formula  system  functional  remark  log10 of the net turnover frequency in s⁻¹ at 150 °C, neglecting competing reactions  log10 of the net turnover frequency in s⁻¹ at 250 °C, neglecting competing reactions  log10 of the net turnover frequency in s⁻¹ at 350 °C, neglecting competing reactions  log10 of the net turnover frequency in s⁻¹ at 450 °C, neglecting competing reactions
amorphous SiO2 with 4.1 OH per nm²  reaction Ru(cymene)(chd) → Ru(cymene)* + chd (with further changes of bonds; Ru(cymene)(chd) = (1,3-cyclohexadiene)(p-cymene)ruthenium), 1.45 nm² cell, gas at 10 Pa  transition-state theory on optB88-vdW//r2SCAN+rVV10  r2SCAN+rVV10 missed its lab check on sticking probabilities; a lower path may exist; one patch of a glass that a learned potential made; other bonds change too; the adsorbed product is no minimum; the products lie above the transition state; the saddle may be that of another motion; the slab has a lower form; with estimated vibrations  -8.5  -5.2  -4.6  -4.3